Simulation summary

According to r²SCAN+rVV10, YAl [Cmcm, orthorhombic] has a density of 3.91 g/cm³, an energy above competing phases of 17 meV/atom, a cohesive energy of 4.51 eV/atom and a states at Fermi level of 0.63 per eV per atom. As measured, it has a density of 3.921 g/cm³ (X-ray density).
At the r2SCAN level, Be15VS16 [R3m] shows a formation energy of -1.17 eV/atom.
According to rev-vdW-DF2, SiSe$_{2}$ (silicon(IV) selenide) [P2$_{1}$/c, monoclinic] has a net magnetic moment of 0.00 μB/atom.
According to HSE06, double perovskite Ba$_{2}$MnMoO$_{6}$ [Fm$\bar{3}$m, cubic] has a computed band gap of 2.27 eV.
According to r²SCAN+rVV10, NaAlO2 [Pna21] has a formation energy of -2.84 eV/atom. In experiments on it, the formation enthalpy is -1133.1 kJ/mol (298 K).
At the r2SCAN level, half-Heusler GdNiBi shows a largest atomic moment of 7.06 μB, a magnetisation of 0.00 T and a lead of parallel spins over the best other order of -5 meV per magnetic atom.
At the r2SCAN level, Ca4N2HBr [R-3m] shows a volume of 18.1 Å³/atom.
According to r2SCAN, In$_{24}$V$_{7}$AsO$_{56}$ [Fmm2, orthorhombic] has a density of 6.46 g/cm³, an energy above competing phases of 60 meV/atom and a cohesive energy of 4.85 eV/atom.
According to r2SCAN, Sr4PdZn3 [Pmm2] has a net magnetic moment of 0.00 μB/atom.
According to r2SCAN, a (100)-oriented surface of Cd$_{2}$SnGeP$_{4}$ [I$\bar{4}$, tetragonal] has a surface energy of 0.80 J/m2.
At the r²SCAN+U level, Ba$_{3}$Fe$_{3}$Ge$_{2}$NbO$_{14}$ [P321, trigonal] shows a shear modulus of 36 GPa and a Young's modulus of 95 GPa.
According to r²SCAN+rVV10, Ti3Tc2Zn [P4/mmm] has a density of 7.51 g/cm³, an energy above competing phases of 3 meV/atom, a cohesive energy of 5.44 eV/atom and a states at Fermi level of 0.74 per eV per atom.